1. Y3Rh4In4 (#71): DFT-r2SCAN distance between the nearest rhodium and indium atoms 2.64 angstrom, distance between the nearest yttrium and rhodium atoms 2.97 angstrom
2. HfTi2AuN (P4/mmm): DFT-r2SCAN nitrogen 2p occupation number per atom 4.1, occupied N 2p band centre relative to EF -5.46 eV
3. C14H13BrCl2N2O2PtS (P-1): r2SCAN+rVV10 average volume of nitrogen atoms by Bader partitioning 13.7 Å³, average volume of hydrogen atoms by Bader partitioning 6.4 Å³, average volume of platinum atoms by Bader partitioning 22.1 Å³, average volume of carbon atoms by Bader partitioning 9.9 Å³, average volume of oxygen atoms by Bader partitioning 15.8 Å³, average volume of sulfur atoms by Bader partitioning 10.2 Å³
4. HfFeGe (I4/mmm): DFT-r2SCAN mean atomic spin moment of iron including its induced spin density 2.57 μ_B
5. ZrPd4Au3 (I4/mmm): DFT-r2SCAN resistivity–mean free path product along the worst axis 28.4 ×10⁻¹⁶ Ω m²
6. Ta3C2 (#164): DFT-r2SCAN spectral reflectance R(λ) at 450 nm 51 %, spectral reflectance R(λ) at 550 nm 55 %, spectral reflectance R(λ) at 633 nm 55 %, spectral reflectance R(λ) at 650 nm 55 %
7. Zn2In2F7 (#12): DFT-r2SCAN distance between the nearest zinc and fluorine atoms 2.01 angstrom, distance between the nearest indium and fluorine atoms 2.26 angstrom
8. C15H18ClNO (#4): r2SCAN+rVV10 hole eff. mass (b direction) 9.1 mₑ, effective hole mass along a direction 7° from the a axis 9.5 mₑ, hole effective mass at 7° from the c* axis 36 mₑ
9. TiNb5Rh6 (#71): DFT-r2SCAN resistivity–mean free path product along the worst axis 28.5 ×10⁻¹⁶ Ω m²
10. VCrPt3 (#15): DFT-r2SCAN vanadium 3d occupation number per atom 3.8, occupied V 3d band centre relative to EF -1.92 eV, chromium 3d occupation number per atom 5.0, occupied Cr 3d band centre relative to EF -2.02 eV, platinum 5d occupation number per atom 8.9, occupied Pt 5d band centre relative to EF -3.86 eV
11. WMo2 (Cmcm): DFT-r2SCAN average volume of tungsten atoms by Bader partitioning 16.6 Å³, average volume of molybdenum atoms by Bader partitioning 15.3 Å³
12. Cu3Sb (#194): DFT-r2SCAN bare plasma frequency ωpl 5.08 eV, Fermi-surface rms average of vF 7.91 ×10⁵ m/s, bulk resistivity × electron mean free path 15.5 ×10⁻¹⁶ Ω m², plasma frequency along the direction where it is lowest 4.88 eV, highest plasma frequency ωp in any direction 5.47 eV, figure of merit ρλ along the optimal transport axis 13.8 ×10⁻¹⁶ Ω m²